Within revTPSS, orthorhombic LiCu3 (Pmm2) (constrained to the PdCu3 lattice) is found to have a mean density of states in a window of roughly ±0.2 eV centred on EF of 0.314 states/eV per atom. Within PET-MAD-S 1.6 (machine-learned potential), tetragonal HfTiAl2 (P4/mmm) (remark: without LO-TO splitting) is found to have a highest-frequency Γ mode without LO–TO splitting of 313 cm-1. monoclinic MnFeIr6Al4 (C2/m) was studied in HSE06, where its calculated bandgap energy equals 0.0 eV. Within PET-MAD-S 1.6 (machine-learned potential), cubic TaNi2Al (Fm-3m) ((001) biaxial strain, ε∥ = +1%, ε⊥ = 0) is found to have an elastic strain energy of 2.689 meV atom⁻¹ and an average in-plane normal stress (+ tensile, − compressive) of 3.275 GPa. trigonal In2Se (P-3m1) ((11-20)-plane biaxial strain: -1.5%) was studied in PBEsol, where its calculated bandgap energy equals 0.0 eV. Within PBEsol, orthorhombic BeZnSeTe (Pmm2) (+1.5% [001] uniaxial strain) is found to have a volume of 22 Å^3/atom. Within EV93, Ca4Pt2FeNiN2 (I4/mmm) (+1.6% biaxial strain in the (001) plane, other dimensions held) is found to have a mean density of states in a window of roughly ±0.2 eV centred on EF of 0.327 states/eV per atom, a spin polarization near the Fermi level of 21.10 % and a largest single-site spin moment (m_max) of 2.192 Bohr magnetons. Within HSE06, rhombohedral Mo2CrMn3 (R-3m) ((0001)-plane biaxial strain: -0.5%) is found to have a lowest zone-center optical phonon frequency (negative if imaginary) of 95.61 cm-1. Within LDA (VWN), cubic Laves phase YNi2 is found to have a mean density of states in a window of roughly ±0.2 eV centred on EF of 0.512 states/eV per atom. rhombohedral Sb4S3SeTe2 (R3m) was studied in PET-MAD-S 1.6+D3(BJ) (machine-learned potential), where its bulk modulus B0 equals 38 GPa. Ag2ZnPbTe4 (I-4) was studied in SevenNet-0 (machine-learned potential), where its volume equals 35 Å^3/atom. Within TM, tetragonal Mg5Se2Te3 (I-4m2) (+0.8% [001] uniaxial strain) is found to have an elastic strain energy of 0.105 meV atom⁻¹ and a tension-positive uniaxial stress of 0.145 GPa.